DFT results

Crystal	Symmetry	System	Method	Result
HgZn8	I4/mmm, no. 139	-	r²SCAN	density of states within about 0.2 eV of the Fermi level 0.306 states/eV per atom
rock-salt niobium carbide	Fm-3m, no. 225	uniaxial strain ε = +0.75% along [111]	PBEsol	density of states within about 0.2 eV of the Fermi level 0.361 states/eV per atom; mean Fermi velocity 8.134 10⁵ m/s; energy relative to the unstrained cell 0.792 meV/atom; uniaxial stress, positive in tension 3.222 GPa
MoTaN	P4/nmm, no. 129	fixed ZrTaN cell	r2SCAN+rVV10+SOC	density of states within about 0.2 eV of the Fermi level 0.603 states/eV per atom
BaMg4Ge2Si	P4/mmm, no. 123	-	r²SCAN	density of states within about 0.2 eV of the Fermi level 0.122 states/eV per atom
MgY2ScN	P4/mmm	-	BLYP	density of states within about 0.2 eV of the Fermi level 0.737 states/eV per atom
CoPt4Ni	P4/mmm, no. 123	uniaxial strain ε = +1.5% along [100]	PBEsol	density of states within about 0.2 eV of the Fermi level 1.226 states/eV per atom; spin polarisation near the Fermi level -44.52 %; largest spin moment on one atom 2.005 μB; energy relative to the unstrained cell 3.176 meV/atom; uniaxial stress, positive in tension 4.635 GPa
beta-MoGe2	I4/mmm	-0.8% uniaxial strain along [001]	WC	density of states within about 0.2 eV of the Fermi level 0.213 states/eV per atom; mean Fermi velocity 3.916 10⁵ m/s
CoCuIn3	P3m1	+3% biaxial strain in the (11-20) plane	SCAN	density of states within about 0.2 eV of the Fermi level 0.359 states/eV per atom
SrAuIn2Ge	I4mm, no. 107	uniaxial strain ε = -0.5% along [110]	r2SCAN+SOC	density of states within about 0.2 eV of the Fermi level 0.234 states/eV per atom; energy relative to the unstrained cell 0.171 meV/atom; uniaxial stress, positive in tension -0.412 GPa
V2S	P4/nmm, no. 129	-	rVV10	density of states within about 0.2 eV of the Fermi level 0.836 states/eV per atom
Sr2PtZn	R3m, no. 160	-	PBEsol	density of states within about 0.2 eV of the Fermi level 0.589 states/eV per atom; mean Fermi velocity 4.842 10⁵ m/s
Ca3InO	Pm-3m, no. 221	-	v2-sregTM	density of states within about 0.2 eV of the Fermi level 0.685 states/eV per atom